First-principles data

Q: What does r2SCAN+rVV10 give for C9H9ClO (space group Fdd2)?
A: The splitting of the top two valence bands is 0.00 eV.

Q: What does r²SCAN give for Ag4MgO6 (space group R-3m)?
A: The splitting of the top two valence bands is 0.00 eV.

Task: estimate the r²SCAN result for calcium zinc arsenate hydroxide (space group P212121).
Answer: splitting of the top two valence bands 0.00 eV

Task: estimate the r²SCAN result for Na2AcAlH8 (space group P2/m).
Answer: splitting of the top two valence bands 0.62 eV

Task: estimate the r²SCAN result for BaZnF4 (space group Pnma).
Answer: splitting of the top two valence bands 0.00 eV

Q: What does r²SCAN give for RbLi2Be2H7 (space group Pnma)?
A: The splitting of the top two valence bands is 0.00 eV.

Q: What does r²SCAN give for K4MgU3O12 (space group Im-3m)?
A: The splitting of the top two valence bands is 0.00 eV.

Q: What does r2SCAN+rVV10 give for C7H5CdN3S2 (space group P21/c)?
A: The splitting of the top two valence bands is 0.00 eV.

Q: What does r²SCAN give for NaLi6BiO6 (space group R-3m)?
A: The splitting of the top two valence bands is 0.02 eV.

Task: estimate the r2SCAN+rVV10 result for Fr2BrCl (space group R-3m).
Answer: splitting of the top two valence bands 0.00 eV

Task: estimate the r²SCAN result for MgSnSi2O6 (space group C2/c).
Answer: splitting of the top two valence bands 0.44 eV

Task: estimate the r2SCAN+rVV10 result for NaGa2Br3 (space group I4/mmm).
Answer: splitting of the top two valence bands 0.17 eV

Q: What does r²SCAN give for Ba2CaIn2O6 (space group I4/mmm)?
A: The splitting of the top two valence bands is 0.09 eV.

Q: What does r²SCAN give for PdP2O6 (space group C2/c)?
A: The splitting of the top two valence bands is 0.00 eV.

Q: What does r2SCAN+rVV10 give for C13H16N4OS (space group P-1)?
A: The splitting of the top two valence bands is 0.01 eV.

Task: estimate the r²SCAN result for Sr2MgMoN4 (space group Pmmn).
Answer: splitting of the top two valence bands 0.00 eV